First-principles data

At the DD-PBE0 on HSE06 geometries level, the point defect K_{Al} in wurtzite aluminum nitride in P6₃mc (charge -1, spin 1/2, about Cs symmetry, nucleus: Al with 4 N at 1.86 to 1.89 Å, 1.88 Å from the atom with the most spin, mean of 2 alike) (remark: the isotropic part lacks core polarization) shows an isotropic ²⁷Al hyperfine coupling a of -27.5 MHz and an axial ²⁷Al hyperfine coupling b (A∥ = a + 2b) of 0.72 MHz.